Ba2Sr6Au (space group Fm-3m, #225); HSE06 (remark: doubtful: it includes the strain energy of another functional's geometry); formation energy: -0.2 eV/atom
Na2Ti3O7-type Li2Ti3O7; HSE06; calculated largest spacing between adjacent energy levels near the Fermi level: 4.808 eV; calculated HOMO-LUMO gap: 4.808 eV
WCr(001) slab (space group P4/nmm, #129), 18.0 Å film; SevenNet-0 (machine-learned potential); specific surface energy: 3.7 J/m2
Ti3Sn (space group I4/mmm); r2SCAN+D3(BJ); formation energy: -0.3 eV/atom
V4FeCo3Pt2Ni6 (space group C2, #5); MACE-MPA-0 (machine-learned potential); transverse sound velocity vt of the polycrystalline aggregate: 3.091 km/s; θD from the mean sound velocity: 447.4 K
ThSi2-type YSi2(110) slab, 13.8 Å film; r²SCAN; average nearest-neighbor distance ⟨dNN⟩: 2.573 Å; extent of the slab's atomic coordinates along the surface normal: 12.78 Å; minimum interatomic distance: 2.349 Å
Zr6IrSb2 (space group P31m, #157), neutral zirconium on the antimony site, 27-atom cell, from the pure elements; HSE06 (remark: doubtful: it includes the strain energy of another functional's geometry); ΔEf: 3.5 eV
Sc2Fe3Al (space group P63/mmc, #194); PBEsol; DOS near EF (about ±0.4 eV): 0.926 states/eV per atom; DOS spin polarization near EF: -11.59 %; modulus of rigidity (Hill average): 52.90 GPa; Hill Young's modulus EH: 140.2 GPa; single-crystal elastic constant C11: 218.3 GPa; single-crystal elastic constant C12: 95.96 GPa
ordered In0.625Ga0.375Te (space group I4/mmm, #139), neutral indium vacancy (site 1 of 2), 32-atom cell; HSE06; DOS near EF (about ±0.4 eV): 0.337 states/eV per atom
MoP (space group P3m1, #156), hafnium at the molybdenum position, 1 in 18; v2-sregTM; DOS near EF (about ±0.4 eV): 0.430 states/eV per atom
Mg6ZnAl (space group P3m1, #156), neutral magnesium on the zinc site, 72-atom cell; r2SCAN+D4; DOS near EF (about ±0.4 eV): 0.369 states/eV per atom
Rb5Cl4I (space group C2/m), (100) surface, 13.7 Å film; HSE06; calculated Eg: 4.2 eV
LaTaO4(101) slab (space group I41/a, #88), 4.9 Å film; SevenNet-l3i5+D3(BJ) (machine-learned potential); specific surface energy: 1.0 J/m2
HgAsP(11-20) slab (space group R3m, #160), 8.7 Å film; HSE06; ionization potential (IP): 4.8 eV
Ba2Zn (space group I4/mcm, #140); PBEsol; formation energy: -0.1 eV/atom
Zr3PtNi2Zn3(10-10) slab (space group P-62m, #189), 18.0 Å film; PBEsol+DMFT; calculated Eg: 0.0 eV
BaSrPdAl(11-20) slab (space group R3m, #160), 6.6 Å film; r2SCAN+D3(BJ); specific surface energy: 0.7 J/m2
MgCdSSe(11-20) slab (space group P3m1, #156), 6.3 Å film; LDA; electron affinity (EA): 4.1 eV
BiGaO2S (space group P4mm), Te substituting for S, 1 in 6; HSE06 (remark: doubtful: it includes the strain energy of another functional's geometry); substitutional energy: 1.6 eV
γ′-Ni3Al, antimony at the aluminum position, 1 in 8; MS-PBEl; DOS near EF (about ±0.4 eV): 0.568 states/eV per atom; DOS spin polarization near EF: -43.48 %; highest spin moment of any atom: 0.351 μ_B
Pd2AgTe4 (space group Fd-3m, #227), sodium at the silver position, 1 in 8; PBEsol; DOS near EF (about ±0.4 eV): 0.575 states/eV per atom
Mn2Fe3Ni5 (space group P2/m, #10), neutral manganese on the nickel site (site 3 of 3), 30-atom cell; PBEsol (remark: doubtful: the cells may be in different spin or electronic states, so their differences needn't come from the stated change); DOS near EF (about ±0.4 eV): 1.041 states/eV per atom
Y3ScSb3Te (space group Amm2, #38); PET-OMat-S (machine-learned potential); transverse sound velocity vt of the polycrystalline aggregate: 2.382 km/s; θD from the mean sound velocity: 257.5 K
Ta6MnAl6 (space group R-3m), Nb substituting for Ta (14-fold site), 1 in 24; PBEsol (remark: not the ground state); substitutional energy: -0.2 eV
Li6S2Se(101) slab (space group I4/mmm, #139), 7.9 Å film; PBEsol; ionization potential (IP): 5.0 eV
Sr6Si2SO (space group C2/m); LDA (remark: doubtful: it includes the strain energy of another functional's geometry); formation energy referenced to the Imma phases of Sr3SiO and Sr3SiS: 26.13 meV per atom
La2Rh4Ge3Si (space group P-4m2), neutral Ge vacancy (5-fold site), 30-atom cell; SOGGA; DOS near EF (about ±0.4 eV): 0.572 states/eV per atom
TiNbMoAl2 (space group P-1, #2); MS-B86bl; DOS near EF (about ±0.4 eV): 0.717 states/eV per atom
In2GaSb3 (space group Cm), neutral Ga vacancy, 30-atom cell, from the pure elements; PET-OMat-S (machine-learned potential); ΔEf: 1.9 eV
GeBiSbTe4 (space group C2/m, #12), two-dimensional structure, 1 layer; r2SCAN+rVV10; orientationally averaged effective hole mass (harmonic average): 0.457 m0
YScSe2 (space group P-3m1), neutral Sc-on-Se antisite, 36-atom cell, from the pure elements; r²SCAN; ΔEf: 7.4 eV
Ti4CoPd(110) slab (space group P4/mmm, #123), 8.5 Å film; HSE06 (remark: doubtful: it includes the strain energy of another functional's geometry); specific surface energy: 2.0 J/m2